DFT results

Compound; System; Method; Remark; Overall reaction energy per removed atom [eV]
SnF4 (001) surface; reaction Sn* + 4 F* + 4 SiBr4(g) → Sn vacancy + SnBr4(g) + 4 SiFBr3(g) at a top Sn atom (originally bonded to 6 F), surface area of 1.65 nm² per cell; rev-vdW-DF2//r²SCAN+rVV10; r2SCAN+rVV10 missed its lab check on which materials etch; -0.82